{"compound": "InAlGaN₃", "space_group": "Cm", "method": "LDA", "cell volume per atom [Å^3/atom]": 12}
{"compound": "VMo3P4", "space_group": "Pmm2", "method": "PBE", "cell volume per atom [Å^3/atom]": 14}